Calculated properties

- the reaction Al(CH3)2Cl2* → Al(CH3)Cl2* + CH3* on Al/Ru-terminated RuAl(110): RPBE//rev-vdW-DF2 (remark: this method puts whole depositions too far uphill; a bond is so stretched that an adsorbate may be little more than its pieces) reaction energy (each species adsorbed separately) -0.59 eV
- gold (space group Fm-3m, #225), fluorine interstitial at an intrinsic-type stacking fault with (111) fault plane, relative to the most stable bulk site: RPBE on rescaled r2SCAN geometries (VASP) (remark: not checked against measurements) site energy (0.0 Å from the fault's middle, beside 6 Au) 0.011 eV
- reactant complex of the gas-phase abstraction Rh(EtCp)(chd) + H → Rh(cyclo[CH2CHCHCHCHCH])(EtCp) + H2, doublet; chd: 1,3-cyclohexadiene: PW6B95-D3(BJ)//ωB97X-D3(BJ) (remark: not checked against measurements) enthalpy at 298 K relative to the separated reactants -107.9 kJ/mol
- niobium disilicide (space group P6₂22, #180), Ru_Nb: optB86b-vdW on r2SCAN geometries (remark: not checked against measurements) solution energy (against bulk Ru and bulk Nb) 0.82 eV
- adsorbate-free TiN(100), reaction WCl5 → WCl4* + Cl* (dissociative adsorption), A = 1.16 nm² per surface cell: r2SCAN+rVV10 (remark: not checked against measurements; its electronic state is in doubt) adsorption energy before reaction (negative if bound) -5.82 eV
- SiH₃N(CH₃)₂ on the Si-terminated (112) surface of tetragonal WSi₂ bearing 4.0 N(CH₃)₂ species per nm², in-plane cell area 1.24 nm²: r2SCAN+rVV10//rev-vdW-DF2 (remark: the same calculation in rev-vdW-DF2 missed its lab check on clean surfaces) adsorption energy (negative if bound) -0.41 eV
- hydroxylated monoclinic ZrO2(001), with 7.5 bridging OH per nm², after adsorbing 7.5 HF per nm², 1.07 nm² cell: HSE06//r2SCAN+rVV10 (remark: a rebuilt layer, which a real surface needn't reach) shift of the vacuum level from the unmodified surface (against the potential deep in the slab) -0.17 eV
- Ga vacancy near the pseudomorphic Al₀.₅Ga₀.₅N/GaN(0001) interface, 4.1 Å into the Al0.5Ga0.5N from interface 1, the Ga face, (0001), of GaN against Al0.5Ga0.5N, at a site bonded to 4 N, Fermi level at the VBM of GaN, against α-Ga: r2SCAN meta-GGA (remark: one site in one model; a broken-symmetry spin state; not checked against measurements) formation energy (charge +1) 7.44 eV
- interstitially incorporated Nb in amorphous Ta₄₀W₃₅Si₂₅, relaxed from the largest voids, site-averaged: PBEsol on r2SCAN geometries (remark: the same calculation in r2SCAN missed its lab check; a learned potential made the glass; some hops don't start from their lowest state; the glass settled further at some sites; single hops understate the barrier to diffusion) barrier of the easiest single hop 1.93 eV, solution energy at the easiest hop's saddle (against bulk Nb) 3.14 eV
- the reaction Rh(cod)(Cp)* → Rh(Cp)* + cod* on Rh(211) precovered with 11.2 H per nm², 1.78 nm² cell, cod: 1,5-cyclooctadiene: harmonic transition-state theory on rev-vdW-DF2 (remark: this method missed its lab check on clean surfaces' barriers; an adsorbate's ring lies on the surface, and has nearly left its metal; DFT didn't follow the whole path; may be too fast, as any rise to the separated fragments isn't counted) log10 of the forward rate constant in s⁻¹ (200 °C) -4.5, log10 of the forward rate constant in s⁻¹ (300 °C) -1.4, log10 of the forward rate constant in s⁻¹ (400 °C) 0.8
- wurtzite gallium mononitride (space group P6₃mc, #186), Al_Ga–Va_Ga complex, charge -2, C1 symmetry, further mode above the host's phonon bands: the 4th highest of 4, largest on an N with 3 Ga as neighbours: r2SCAN meta-GGA harmonic wavenumber 763 cm-1
- an O vacancy holding one H in amorphous Sn-Zn oxide (Sn:Zn = 1:2), 12 sampled sites that can trap electrons, Fermi level at the conduction band minimum: r2SCAN meta-GGA (remark: a learned potential made the glass; not checked against measurements) share of sites whose stable charge is +1 100 %